[DFT-r2SCAN] Zn3AgTi8 (P4/mmm, tetragonal): elastic stiffness constant C11 = 200 GPa, elastic stiffness constant C12 = 53.6 GPa, elastic stiffness constant C13 = 112 GPa, elastic stiffness constant C33 = 144 GPa, elastic stiffness constant C44 = 113 GPa, elastic stiffness constant C66 = 44.1 GPa
[r2SCAN+U+rVV10] CuH10As4O16 (P-1, triclinic): minimum hydrogen–oxygen bond distance d_min = 0.98 Å, minimum arsenic–oxygen bond distance d_min = 1.66 Å, minimum copper–oxygen bond distance d_min = 1.93 Å
[DFT-r2SCAN] BiAu5Ca6 (Cmmm, orthorhombic): lightness (L*) = 82, CIELAB a* (+ red, − green) = 0.00, colour coordinate b* = 11, CIELAB chroma C* = 11
[DFT-r2SCAN] CuNi9Cr2 (P4/mmm, tetragonal): magnetic moment per atom = 0.27 μB per atom
[DFT-r2SCAN] Fe6YGe6 (P6/mmm, hexagonal): nearest-neighbour spacing d(Ge–Ge) = 2.51 Å, minimum iron–germanium bond distance d_min = 2.52 Å, minimum yttrium–germanium bond distance d_min = 2.83 Å
[DFT-HSE06] Cr2Ra2FrF11 (I4/mmm, tetragonal): theoretical lowest direct bandgap = 5.89 eV, theoretical electronic band gap Eg with SOC included = 5.86 eV
[DFT-r2SCAN] Ga3PtLa2 (Pmm2, orthorhombic): K0 = 78 GPa
[DFT-r2SCAN] Bi7Nb3O18 (P1): hole effective mass along a = 2.8 m_e, hole effective mass along a direction 25° from [011] = 44 m_e